Simulation summary

HSE06+D3(BJ) gives an isolated sheet of TaWMoSe$_6$ (space group No. 8) (1-layer-thick film) a computed band gap of 0.00 eV.